{"compound": "Eu2HfZrP4", "space_group": "P2/m", "method": "PBEsol", "remark": "not the ground state", "enthalpy of formation [eV per atom]": -1.44}
{"compound": "SeOF2", "space_group": "Pca21", "system": "8 GPa", "method": "PET-OMAD-S+D3(BJ) (machine-learned potential)", "remark": "without LO-TO splitting", "ω_max(Γ) [1/cm]": 844}